Crystal & Space group & Case & Functional & Remark & Result \\
\hline
Ni7Sn & P-6m2, #187 & point defect v_Ni^0 (site 1 of 3), 24 atoms/cell & HSE06 hybrid DFT & - & density of states within about 0.4 eV of the Fermi level 0.299 states/eV per atom; spin polarisation near the Fermi level -14.20 %; net spin moment of the cell 14.53 μB; largest spin moment on one atom 0.889 μB \\
MgTi4O8 & F-43m, #216 & - & GGA-PBEsol & - & density of states within about 0.4 eV of the Fermi level 0.358 states/eV per atom \\
B2 VRu & - & point defect Fe_V, doped with 12.5% iron & GGA-PBEsol & - & density of states within about 0.4 eV of the Fermi level 1.363 states/eV per atom; spin polarisation near the Fermi level -9.19 %; net spin moment of the cell 3.717 μB; largest spin moment on one atom 2.944 μB \\
La3InGa & Fmmm, #69 & - & HSE03 & - & density of states within about 0.4 eV of the Fermi level 0.738 states/eV per atom \\
ErNi2P2 & I4/mmm, #139 & point defect Zn_Ni, doped with 25% zinc & HSE06 hybrid DFT & - & density of states within about 0.4 eV of the Fermi level 0.272 states/eV per atom; spin polarisation near the Fermi level -1.94 %; net spin moment of the cell 5.964 μB; largest spin moment on one atom 2.964 μB \\
Pd13Tl9 & P-3m1, #164 & point defect v_Pd^0 (site 4 of 4), 44 atoms/cell & DFT-LDA & - & density of states within about 0.4 eV of the Fermi level 0.381 states/eV per atom \\
ordered Zr0.5Ti0.5Te2 & P2/m, #10 & point defect Zr_Ti^0, 24 atoms/cell & optB88-vdW & - & density of states within about 0.4 eV of the Fermi level 0.442 states/eV per atom \\
Mn4C & Pm-3m, #221 & - & r2SCAN meta-GGA & - & density of states within about 0.4 eV of the Fermi level 0.737 states/eV per atom; spin polarisation near the Fermi level -29.49 % \\
TaTi3V6Cu2 & R3m, #160 & - & r2SCAN meta-GGA & - & density of states within about 0.4 eV of the Fermi level 1.119 states/eV per atom; energy of mixing from Ti2V3Cu and Ta2V3Cu in the R-3m structure 3.281 meV/atom \\
Ti2NbPd9 & P4/mmm, #123 & point defect v_Nb^0, 48 atoms/cell & GGA-PBEsol & doubtful & density of states within about 0.4 eV of the Fermi level 0.602 states/eV per atom \\
Y2ScGa2 & P4/mbm, #127 & point defect v_Ga^0, 30 atoms/cell & r²SCAN+SOC & - & density of states within about 0.4 eV of the Fermi level 0.810 states/eV per atom \\
FeCo3 & P4/nmm, #129 & point defect v_Fe^0, 32 atoms/cell & r²SCAN+rVV10 & - & density of states within about 0.4 eV of the Fermi level 0.754 states/eV per atom; spin polarisation near the Fermi level -66.29 %; net spin moment of the cell 65.64 μB; largest spin moment on one atom 3.011 μB \\
Os7Ru2As6 & R3, #146 & - & HSE06 hybrid DFT & - & density of states within about 0.4 eV of the Fermi level 0.533 states/eV per atom \\
CaCu2Bi2O4Se2 & I4/mmm & neutral Bi-on-Cu antisite, 33-atom cell & rVV10 & - & density of states within about 0.4 eV of the Fermi level 0.495 states/eV per atom \\
NiPtAg4Cu10 & Pm, #6 & - & GGA-PBEsol & - & density of states within about 0.4 eV of the Fermi level 0.398 states/eV per atom; energy of mixing from NiAg2Cu5 and PtAg2Cu5 in the R3m structure -9.544 meV/atom \\
W3B2 & P4/mbm, #127 & point defect v_B^0, 30 atoms/cell & r²SCAN+SOC & - & density of states within about 0.4 eV of the Fermi level 0.417 states/eV per atom \\